Calculated properties

r²SCAN+rVV10 gives I-adsorbed TiN(100) (θ = 8.4 I/nm², initially adsorbate-free surface) (surface area of 0.71 nm² per cell) (remark: from a provisional projection) a mean ICOHP of the intact Ti–N back bonds before modification, for surface Ti bonded to 1 I of the added atoms of -3.52 eV and a final-state average ICOHP of the unbroken back bonds to N of surface Ti atoms having 1 added I neighbors of -3.34 eV.

r²SCAN+rVV10 predicts that initially bare GaN(10-10), after replacing 2 N by 3 O at 6.1 places per nm² (surface area of 0.99 nm² per cell) (remark: from a provisional projection) has a mean ICOHP of the intact Ga–N back bonds before modification, for surface Ga bonded to 1 O of the added atoms of -5.91 eV and a final-state average ICOHP of the unbroken back bonds to N of surface Ga atoms having 1 added O neighbors of -5.69 eV.

r²SCAN+rVV10 predicts that AlN(0001) at θ(F) = 0.75 ML with respect to top-layer Al, with 4.0 × 10¹⁴ HF cm⁻² adsorbed (surface area of 1.00 nm² per cell) (remark: a rebuilt layer, which a real surface needn't reach; from a provisional projection; the polar slab has an unscreened field) has a mean ICOHP of the intact Al–N back bonds before modification, for surface Al bonded to 1 F of the added atoms of -5.54 eV and a final-state average ICOHP of the unbroken back bonds to N of surface Al atoms having 1 added F neighbors of -5.85 eV.

r²SCAN+rVV10 predicts that F- and NH-bearing amorphous Si3N4, restructured, with 6.9 HF/nm² adsorbed (surface area of 1.16 nm² per cell) (remark: a rebuilt layer, which a real surface needn't reach; from a provisional projection; one patch of a glass that a learned potential made) has a mean ICOHP of the intact Si–N back bonds before modification, for surface Si bonded to 1 F of the added atoms of -8.22 eV and a final-state average ICOHP of the unbroken back bonds to N of surface Si atoms having 1 added F neighbors of -8.51 eV.

r²SCAN+rVV10 gives ZrN(100) from a bare start, with 4.8 N per nm² substituted, each by 3 Cl (surface area of 0.84 nm² per cell) (remark: a rebuilt layer, which a real surface needn't reach; from a provisional projection) a mean pre-modification ICOHP of the unbroken back bonds to N for a lifted surface Zr atom that binds 4 added Cl of -3.58 eV and a mean ICOHP after surface treatment for the intact zirconium–nitrogen back bonds of a lifted surface Zr attached to 4 added Cl of -4.22 eV.